DFT results

At the MN12-SX level, B2PAs [Pmc2_1, orthorhombic] (+1.2% biaxial strain in the (001) plane) shows a computed band gap of 1.4 eV.